| Formula | Case | Theory | Remark | Result |
|---|---|---|---|---|
| gaseous Zn(tBu)2⁻ | doublet, anion of: bis(tert-butyl)zinc | ωB97X-D3(BJ) | the ion is at best metastable | distance between the central Zn atom and a coordinating C atom 2.068 angstrom; C-Zn-C bond angle 126 deg |
| gaseous ZnMe2(NMe3) | - | PBE0-D3(BJ) | - | R(Zn-C), central atom-ligand 1.952 angstrom; R(Zn-N), central atom-ligand 2.387 angstrom; intrinsic atomic orbital (IAO) charge of the central Zn atom 1.22 e; q$_{Bader}$(Zn), central atom 0.86 e |
| gaseous Zn(nPr)2 | - | PBE0-D3(BJ) | - | R(Zn-C), central atom-ligand 1.944 angstrom; intrinsic atomic orbital (IAO) charge of the central Zn atom 1.14 e; q$_{Bader}$(Zn), central atom 0.80 e |
| the transition state of the gas-phase protolysis Zn(C2H5)2 + CH3CH(CH3)OH → Zn(CH3CH(CH3)O)(C2H5) + C2H6 | singlet path | ωB97X-D3(BJ) | - | r(Zn–C) for the bond being broken 2.20 angstrom; Zn-C Mayer bond order (breaking bond) 0.52; r(H–O) for the bond being broken 1.22 angstrom; H-O Mayer bond order (breaking bond) 0.41; length of the developing zinc–oxygen bond 2.01 angstrom; MBO(Zn···O) for the bond being formed 0.41 |
| gaseous Zn(C2H5)I | - | PBE0-D3(BJ) | - | r(Zn–C) between the central atom and the ligand 1.935 angstrom; r(Zn–I) between the central atom and the ligand 2.42 angstrom; intrinsic atomic orbital charge of the central Zn atom 1.13 e; net Bader charge on the Zn center 0.78 e |